First-principles data

At the r2SCAN+rVV10 level, Na3SrEu2BiSb2 (Amm2, #38) shows a bismuth 6p band centre (filled states only, valence band top at zero) of -2.10 eV, a 5s orbital population per Sb atom (occupied states) of 1.6, an antimony 5s band centre (filled states only, valence band top at zero) of -9.02 eV, a 5p orbital population per Sb atom (occupied states) of 4.4 and an antimony 5p band centre (filled states only, valence band top at zero) of -2.13 eV.

At the r2SCAN+rVV10 level, KCeAuSe3 (Cmcm) shows a gold 5d band centre (filled states only, valence band top at zero) of -3.70 eV, a 4p orbital population per Se atom (occupied states) of 4.6 and a selenium 4p band centre (filled states only, valence band top at zero) of -2.18 eV.

At the r2SCAN+rVV10 level, Rb2BaUSe4 (P2/m, #10) shows a uranium 5f band centre (filled states only, valence band top at zero) of -0.82 eV, a 4p orbital population per Se atom (occupied states) of 4.9 and a selenium 4p band centre (filled states only, valence band top at zero) of -2.11 eV.

At the r2SCAN+rVV10 level, CsPTeSe3 (C2/m) shows a tellurium 5p band centre (filled states only, valence band top at zero) of -2.73 eV, a 4p orbital population per Se atom (occupied states) of 4.5 and a selenium 4p band centre (filled states only, valence band top at zero) of -2.50 eV.

According to r2SCAN+rVV10, C6H18SSi2 (C2/c, #15) has a sulfur 3p band centre (filled states only, valence band top at zero) of -1.47 eV.

According to r2SCAN+rVV10, Al4SbAs3 (P-43m, #215) has an arsenic 4s band centre (filled states only, valence band top at zero) of -10.91 eV, a 4p orbital population per As atom (occupied states) of 3.9 and an arsenic 4p band centre (filled states only, valence band top at zero) of -2.76 eV.

At the DFT-r2SCAN level, Pb(SH)2 (Pm, #6) shows a sulfur 3p band centre (filled states only, valence band top at zero) of -2.46 eV.

At the r2SCAN+rVV10 level, SrAcAgS3 (Cmcm) shows a sulfur 3p band centre (filled states only, valence band top at zero) of -1.82 eV.

According to r2SCAN+rVV10, K4Sc3UTe8 (R-3m) has a uranium 5f band centre (filled states only, valence band top at zero) of -0.22 eV, a 5s orbital population per Te atom (occupied states) of 1.7, a tellurium 5s band centre (filled states only, valence band top at zero) of -11.37 eV, a 5p orbital population per Te atom (occupied states) of 4.8 and a tellurium 5p band centre (filled states only, valence band top at zero) of -2.98 eV.

At the r2SCAN+rVV10 level, RbH2SBr (Pmma, #51) shows a bromine 4p band centre (filled states only, valence band top at zero) of -0.50 eV.

At the r2SCAN+rVV10 level, RbTl2TcBr8 (P2/m, #10) shows a technetium 4d band centre (filled states only, valence band top at zero) of -3.32 eV, a 4p orbital population per Br atom (occupied states) of 5.3 and a bromine 4p band centre (filled states only, valence band top at zero) of -2.43 eV.

According to DFT-r2SCAN, Ag2BiSbSe4 (Imma, #74) has an antimony 5s band centre (filled states only, valence band top at zero) of -8.73 eV, a 5p orbital population per Sb atom (occupied states) of 2.4, a 4p orbital population per Se atom (occupied states) of 4.6 and a selenium 4p band centre (filled states only, valence band top at zero) of -3.18 eV.